First-principles data

DFT-r2SCAN predicts that an oxygen vacancy in a stack of (010)-oriented monoclinic HfO2 between two W(110) electrodes (interface 1, 1.7 Å from the electrode's outermost plane, site bonded to 1 Hf and 2 W, 9.4×10¹³ /cm²) (remark: one site in one model; only its sign was checked against measurements) has a change in the barrier to electrons at the gate electrode (positive when the effective work function goes up) of 0.01 eV.
LAK predicts that interstitial O in a stack of monoclinic HfO2(010) sandwiched between Mo(110) electrodes (d = 1.4 Å from the electrode's outermost plane, interface 2, 9.4×10¹³ cm^-2) (remark: one site in one model; only its sign was checked against measurements) has a change in the barrier to electrons at the gate electrode (positive when the effective work function goes up) of 0.10 eV.
DFT-HSE06 gives interstitial O in a stack of monoclinic ZrO2(010) between TiN(001) electrodes (2.1 Å from the electrode's outer plane at interface 2, 9.2×10¹³ per cm²) (remark: one site in one model; the defect moves or rebonds away from this site; includes a wider rearrangement of the stack; only its sign was checked against measurements) a change in the barrier to electrons at the gate electrode (positive when the effective work function goes up) of 0.15 eV.
DFT-PBEsol gives Y on Hf's site in a stack of amorphous HfO2 between Ru(0001) electrodes (interface 1, 2.7 Å from the electrode's outermost plane, site bonded to 5 O and 3 Ru, 10.5×10¹³ /cm²) (remark: one site in one model; only its sign was checked against measurements) a change in the barrier to electrons at the gate electrode (positive when the effective work function goes up) of 0.23 eV.
DFT-HSE06 predicts that C on O's site in a stack of amorphous HfO2 between TaN(001) electrodes (2.1 Å from the electrode's outer plane at interface 1, at a site bonded to 3 Hf + 1 Ta, 8.0×10¹³ per cm²) (remark: one site in one model; only its sign was checked against measurements) has a change in the barrier to electrons at the gate electrode (positive when the effective work function goes up) of -0.17 eV.
DFT-r2SCAN gives hydrogen interstitial in an tungsten(110)/amorphous Al2O3/tungsten(110) stack (d = 1.1 Å from the electrode's outermost plane, interface 1, 8.8×10¹³ cm^-2) (remark: one site in one model; another form of the defect shifts it differently; only its sign was checked against measurements) a change in the barrier to electrons at the gate electrode (positive when the effective work function goes up) of -0.15 eV.
DFT-PBEsol predicts that O on N's site in a stack of monoclinic HfO2(010) between TiN(001) electrodes (4.2 Å inside the electrode from interface 2, at a site bonded to 6 Ti, 9.4×10¹³ per cm²) (remark: one site in one model; only its sign was checked against measurements) has a change in the barrier to electrons at the gate electrode (positive when the effective work function goes up) of 0.00 eV.
DFT-PBEsol predicts that the Al site occupied by La in a stack of amorphous Al2O3 between two TiN(001) contacts (3.0 Å from the electrode's outer plane at interface 1, at a site bonded to 4 O, 8.6×10¹³ per cm²) (remark: one site in one model; includes a wider rearrangement of the stack; only its sign was checked against measurements) has a change in the barrier to electrons at the gate electrode (positive when the effective work function goes up) of 0.10 eV.
DFT-r2SCAN predicts that interstitial O in a stack of amorphous Al2O3 between TaN(001) electrodes (1.9 Å from the electrode's outer plane at interface 1, 8.0×10¹³ per cm²) (remark: one site in one model; another form of the defect shifts it differently; only its sign was checked against measurements) has a change in the barrier to electrons at the gate electrode (positive when the effective work function goes up) of 0.57 eV.
LAK gives O vacancy in amorphous Ta2O5 stack with TiN(001) electrodes and 5.2 extra O per nm² (interface 1, 2.0 Å from the electrode's outermost plane, site bonded to 1 Ta and 1 Ti, 8.6×10¹³ /cm²) (remark: one site in one model; only its sign was checked against measurements) a change in the barrier to electrons at the gate electrode (positive when the effective work function goes up) of -0.03 eV.
DFT-HSE06 predicts that C on O's site in a stack of orthorhombic Hf0.5Zr0.5O2 between W(001) electrodes with 6.0 more O per nm² (interface 1, electrode-side interfacial plane, coordination 1 W + 2 Zr, 7.5×10^13 cm^-2) (remark: one site in one model; the defect moves or rebonds away from this site; only its sign was checked against measurements) has a change in the barrier to electrons at the gate electrode (positive when the effective work function goes up) of -0.24 eV.
LAK predicts that interstitial N in an amorphous SiO2 stack with Ru(0001) electrodes on both sides and 1.1 extra O per nm² (d = 1.0 Å from the electrode's outermost plane, interface 1, 10.5×10¹³ cm^-2) (remark: one site in one model; only its sign was checked against measurements) has a change in the barrier to electrons at the gate electrode (positive when the effective work function goes up) of 0.06 eV.
DFT-PBEsol predicts that interstitial oxygen in an m-HfO2(001) stack contacted on both sides by TaC(001) electrodes (d = 2.6 Å from the electrode's outermost plane, interface 1, 7.5×10¹³ cm^-2) (remark: one site in one model; the defect moves or rebonds away from this site; includes a wider rearrangement of the stack; only its sign was checked against measurements) has a change in the barrier to electrons at the gate electrode (positive when the effective work function goes up) of 0.29 eV.
DFT-r2SCAN predicts that interstitial O in a stack of amorphous SiO2 between W(110) electrodes with 1.8 more O per nm² (located in the electrode at a distance of 3.6 Å from interface #1, areal concentration 8.8×10¹³ cm⁻²) (remark: one site in one model; only its sign was checked against measurements) has a change in the barrier to electrons at the gate electrode (positive when the effective work function goes up) of 0.04 eV.
DFT-HSE06 predicts that N on O's site in a stack of amorphous SiO2 between Mo(110) electrodes with 1.8 more O per nm² (1.5 Å from the electrode's outer plane at interface 1, at a site bonded to 2 Mo + 1 Si, 8.9×10¹³ per cm²) (remark: one site in one model; includes a wider rearrangement of the stack; only its sign was checked against measurements) has a change in the barrier to electrons at the gate electrode (positive when the effective work function goes up) of -0.02 eV.
DFT-HSE06 predicts that an O vacancy in a stack of orthorhombic Hf0.5Zr0.5O2 between TiN(111) electrodes (3.6 Å from the electrode's outer plane at interface 2, in the orthorhombic Hf0.5Zr0.5O2, at a site bonded to 2 Hf + 1 Zr, 6.3×10¹³ per cm²) (remark: one site in one model; includes a false magnetism of the electrode; only its sign was checked against measurements) has a change in the barrier to electrons at the gate electrode (positive when the effective work function goes up) of 0.04 eV.